Calculated properties

Formula & Symmetry & Case & Theory & Remark & Substitution energy [eV] \\
\hline
ZrO2 & P42/nmc & Y substituting for Zr, 1 in 8 & DFT-PBEsol & - & 2.20 \\
Ta-Ga compound Ta$_{2}$Ga$_{3}$ & P4/m & Cd-on-Ga substitution (next to 4 Ga and 8 Ta), 1/18 substitution & DFT-PBE & - & 0.57 \\
Hf$_{2}$ZrTiO$_{8}$ (hafnium zirconium titanium oxide) & Pmm2 & F-on-O substitution (site 2 of 6), 1/16 substitution & SevenNet-l3i5+D3(BJ) (machine-learned potential) & - & -0.45 \\
Al$_{2}$SeS & P$\bar{6}$m2 & Pb-on-Al substitution (next to 1 Al and 3 S), 1/16 substitution & DFT (LDA) & doubtful: it includes the strain energy of another functional's geometry & 1.93 \\
B2 RuZr & Pm$\bar{3}$m & W-on-Zr substitution, 1/16 substitution & r²SCAN+rVV10 & doubtful & 2.34 \\
Si4Ge3C & P-43m & P substituting for Si, 1 in 16 & PET-MAD-S 1.6 (machine-learned potential) & - & 0.29 \\
NbMoB$_{4}$ (niobium molybdenum boride) & Pmmm & Cl-on-B substitution (site 1 of 2), 1/16 substitution & DFT-PBEsol & - & 6.66 \\
In2Al2AsSb3 & Pm & Te substituting for As (site 1 of 2), 1 in 4 & DFT-r2SCAN & doubtful & 0.70 \\
WTaSe$_{2}$Te$_{2}$ & P3m1 & Br-on-Se substitution (next to 3 Ta), biaxial ε$_{∥}$ = +2% on (0001), doping level 1/8 & DFT (LDA) & doubtful: it includes the strain energy of another functional's geometry & -0.76 \\
CuPt-ordered AlInP$_{2}$ & R3m & S-on-P substitution (next to 3 Al and 1 In), 1/14 substitution & DFT-PBEsol & - & 0.32 \\
MoTiS$_{2}$Te$_{2}$ & P$\bar{6}$m2 & Sb-on-Te substitution, 1/8 substitution & PBE+D3(BJ) & - & 0.88 \\
La$_{5}$Pb$_{3}$Cl (lanthanum lead chloride) & P6$_{3}$/mcm & Si-on-Pb substitution, 1/12 substitution & r²SCAN+rVV10 & - & 0.43 \\